W(110) with adsorbed MoO₂Cl₂ and no other surface species or termination layer, molecular adsorbate, areal density 0.88 nm⁻²; rev-vdW-DF2 (remark: the same calculation in r2SCAN+rVV10 missed its lab check; partly dissociated, with a bond stretched by over 18%; at best metastable, as a reacted form is lower in r2SCAN+rVV10); adsorption energy E_ads (negative = exothermic): -4.60 eV
AlCl₂I* on Al/Co-terminated CoAl(110); optB88-vdW//rev-vdW-DF2 (remark: the same calculation in rev-vdW-DF2 missed its lab check; a pose with a barely broken bond is lower; some starts fell apart, so it may be short-lived); E_ads (negative if bound): -2.44 eV; ΔE_form (ref. Al(s), HCl(g), HI(g), H₂(g)): -5.60 eV
Cl₂ adsorbed on H-terminated Si(110), with one H on each top Si atom, molecular adsorbate, areal density 0.80 nm⁻²; r²SCAN+rVV10 (remark: not checked against measurements; at best metastable, as a reacted form is lower in r2SCAN+rVV10); adsorption energy E_ads (negative = exothermic): -0.22 eV
PH₃ on amorphous Si₃N₄ (4.3 NH₂ and 4.3 NH per nm²), molecular adsorbate, areal density 0.86 nm⁻²; HSE06-D3//r²SCAN+rVV10 (remark: not checked against measurements; one small patch, and a learned potential made the glass; the surface is metastable, as it has a lower form); adsorption energy E_ads (negative = exothermic): -0.43 eV
CO on hydroxylated monoclinic ZrO₂(1̄11) with 4.5 bridging OH per nm², molecular adsorbate, areal density 0.75 nm⁻²; RPBE-D3//r²SCAN+rVV10 (remark: not checked against measurements); adsorption energy E_ads (negative = exothermic): -0.34 eV
atomic Br adsorbed on Si0.5Ge0.5(100)-(2×1), with one H on each dimer atom, coverage 0.82 per nm²; RPBE-D3//r²SCAN+rVV10 (remark: not checked against measurements; one random arrangement of the alloy; a bond of the surface opens); adsorption energy E_ads (negative = exothermic): -1.66 eV; adsorption energy referenced to half a gas-phase Br₂ molecule: -0.54 eV
SiH₄ on the Si-terminated tetragonal MoSi₂(112) surface at an initial O coverage of 12.1 atoms/nm², simulation cell of 1.24 nm² in the surface plane; RPBE//rev-vdW-DF2 (remark: the same calculation in rev-vdW-DF2 missed its lab check on clean surfaces; the surface itself rearranges; the layer has a lower arrangement that the search missed; may include a further rebuilding of the surface); E_ads (negative if bound): 0.02 eV
SiMe(OMe)3 adsorbed on α-cristobalite SiO2(101) with 4.9 single silanols per nm², coverage 0.61 per nm², intact; HSE06-D3//r²SCAN+rVV10 (remark: the same calculation in r2SCAN+rVV10 missed its lab check); adsorption energy E_ads (negative = exothermic): -1.12 eV